{"formula": "FeNb4Se8", "sg": "P63/mmc", "xc": "DFT-r2SCAN", "calculated VBM–CBM gap [eV]": 0.00, "lab value": "band gap 0 eV (metallic, no gap)"}
{"formula": "Ce3S8SnTl3", "sg": "R-3m", "xc": "DFT-HSE06", "calculated VBM–CBM gap [eV]": 0.55}